DFT results

ordered GeS0.5Se0.5 [Pmc2_1, #26]
functional: PW91
remark: doubtful: it includes the strain energy of another functional's geometry
energy difference ΔE with respect to the Pmn21 ordered configuration: -0.093 meV/atom

ordered SnS0.5Se0.5 [P2_1/m, #11]
functional: r2SCAN
remark: doubtful: it includes the strain energy of another functional's geometry
energy difference ΔE with respect to the Pmn21 ordered configuration: -0.009 meV/atom

YTaO4 [Imm2, #44]
functional: PBE
remark: doubtful: it includes the strain energy of another functional's geometry
energy difference ΔE with respect to the Pmn21 ordered configuration: -0.003 meV/atom